## C2N2Nb3Ta in Pmm2
DFT-PBE results
longest C–neighbour distance in the first coordination sphere: 2.228 Å

## monoclinic AlNbO4 in C2/m, +2.4% uniaxial strain along [100]
DFT-PBEsol results
calculated min. direct gap: 3.800 eV

## Co2FeMnNi4 in Pmm2, under uniaxial strain of +1% in the [001] direction
DFT-PBEsol results
DOS within ~0.2 eV of E_F: 1.083 states/eV per atom
spin polarization near the Fermi level: -5.83 %
max. atomic spin moment m_s: 2.738 μ_B
energy relative to the unstrained structure: 0.551 meV/atom
applied uniaxial stress (σ > 0 for tension): 1.736 GPa

## Ga3NO3 in P63/m, -1.2% biaxial strain in the (10-10) plane
GFN1-xTB (tight binding) results
energy relative to the unstrained structure: 1.900 meV/atom
average in-plane normal stress (+ tensile, − compressive): -1.820 GPa

## cubic gallium nitride
PBE+D3(BJ) results
remark: doubtful: it includes the strain energy of another functional's geometry
E − E_WZ: 4.85 meV/atom

## BeHg2S2Se in P3m1
DFT-PBE results
remark: doubtful
formation energy: -0.3 eV per atom

## Ni7Sc4Si2 in Pbam
DFT-PBE results
net magnetization: 0.0 Bohr magnetons per atom

## ilmenite-type zinc metastannate in R-3
PET-MAD-S 1.6 (machine-learned potential) results
volume: 11 A^3/atom

## hcp silver in P6_3/mmc, +2.4% (10-10) biaxial strain, out-of-plane dimension fixed
SCC-DFTB (tight binding) results
lowest q = 0 optical phonon frequency ν_opt (minus sign if imaginary): 39.33 cm^-1

## O6Sr2TiZr in P4/mmm
WC results
calculated VBM–CBM gap: 2.4 eV

## Cd2SSe in P-6m2, +2.4% (0001) biaxial strain, out-of-plane dimension fixed
PBEsol+D3(BJ) results
lowest q = 0 optical phonon frequency ν_opt (minus sign if imaginary): 63.70 cm^-1

## indium oxide (In2O3) in P-3m1
DFT-PBEsol results
remark: doubtful
hole effective mass (harmonic mean over directions): 1.484 mₑ

## Fe6CuZn5B3 in Cmcm
DFT-PBE results
max. atomic spin moment m_s: 1.990 μ_B

## Ga5Al3As2Sb6 in Pm, +2.4% uniaxial strain along [010]
DFT-PBEsol results
unit cell dimension a: 7.277 Å
b-axis length: 4.355 Å
cell parameter along the c axis: 13.93 Å
crystallographic density D_x: 4.928 g/cm^3
mean distance to the closest neighbouring atom: 2.574 Å
shortest As nearest-neighbour distance: 2.478 Å

## wurtzite boron nitride
non-SCC DFTB+LJ (tight binding) results
calculated VBM–CBM gap: 9.4 eV
lab value: BN (hexagonal (h-BN), P63/mmc): band gap = 5.8 eV (reflection)

## BC2V in P6_3mc
DFT-PBE results
formation energy: 0.4 eV per atom